Computed values

At the r2SCAN meta-GGA level, tetragonal Ir$_2$MgSi$_2$ in P4/nmm, tetragonal (remark: metallic, and in good metals electrons carry most of the heat) shows a K/μ of 3.28, a longitudinal sound velocity of 5.11 km/s, a shear wave velocity of 2.38 km/s, a v$_m$ of 2.68 km/s, a Debye temperature T$_D$ of 318 K and a glass limit of κ$_{lat}$ of 0.87 W/mK.
According to r2SCAN+rVV10, C17H15N3O3 in Cc has a m$_h$* (∥ a) of 4.0 m_e.
According to r2SCAN meta-GGA, Mg4AuGa in R-3m has a density of states at the Fermi level with spin-orbit coupling of 0.34 per eV per atom.
At the r2SCAN+U level, V12O29 in P-1 shows a density-of-states mass of conduction electrons of 3.2 m_e, a N$_c$ at room temperature of 1.4e+20 cm⁻³, a spacing of the two lowest conduction bands in the spin channel of the CBM of 0.19 eV, an exchange splitting between the conduction band minima of the two spin channels of 0.03 eV, an effective mass of holes of 1.9 m_e and an effective hole mass for density of states calculations of 2.9 m_e.
According to r2SCAN meta-GGA, orthorhombic Zn$_4$AgPdLa$_2$ in Amm2, orthorhombic has a volume-specific absorption cross-section σ$_{abs}$/V of a small sphere in H₂O (400–700 nm) of 19 μm²/μm³ and a volume-specific absorption cross-section σ$_{abs}$/V of a small sphere in H₂O (700–1350 nm) of 5.5 μm²/μm³.
According to r2SCAN+rVV10, monoclinic Ca$_3$Sr$_2$As$_4$ in P2$_1$/c, monoclinic has an effective mass of holes at an angle of 11° to [10$\bar{1}$] of 0.43 m_e, an effective mass of holes at an angle of 16° to [101] of 1.4 m_e and a hole effective mass along the b axis of 2.0 m_e.
At the r2SCAN meta-GGA level, tetragonal PdNiBaGe$_2$ in I$\bar{4}$m2, tetragonal (remark: metallic, and in good metals electrons carry most of the heat) shows a mass density of 6.93 g/cm³, a bulk modulus of elasticity of 53.2 GPa, a Debye temperature T$_D$ of 205 K and a glass limit of κ$_{lat}$ of 0.49 W/mK.
According to r2SCAN meta-GGA, rhombohedral Al$_{12}$Ga$_6$Zn in R$\bar{3}$, rhombohedral has a ⟨q$_{Bader}$⟩(Zn) of -0.96 e, a ⟨q$_{Bader}$⟩(Ga) of -0.62 e and a ⟨q$_{Bader}$⟩(Al) of 0.39 e.
According to HSE06 hybrid DFT, Cu(H3PO4)2(H2PO4)2 in P-1 has a size of the largest magnetic moment inside any copper atomic sphere of 0.80 μ_B.
At the r2SCAN meta-GGA level, orthorhombic IrRuY in Imma, orthorhombic shows a site-resolved magnetic moment (Y) of -0.03 μ_B, a site-resolved magnetic moment (Ru) of 0.26 μ_B and a site-resolved magnetic moment (Ir) of 0.11 μ_B.
According to r2SCAN meta-GGA, rhombohedral ScAmB$_2$O$_6$ in R$\bar{3}$, rhombohedral has a hole effective density of states (Nv) at room temperature of 2.8e+20 cm⁻³, an energy separation to the next valence band of the same spin of 0.06 eV and an energy offset to the valence-band maximum of the other spin channel of 2.05 eV.
At the r2SCAN+U level, PbCd2Ni2O6 in C2/m shows a m$_h$* along [101] of 1.1 m_e and a hole effective mass along the b axis of 6.6 m_e.